Computed values

InAlAs2 (Amm2) was studied in PBEsol, where its lattice constant a equals 15.60 Å, its lattice constant b equals 5.331 Å and its lattice constant c equals 5.915 Å.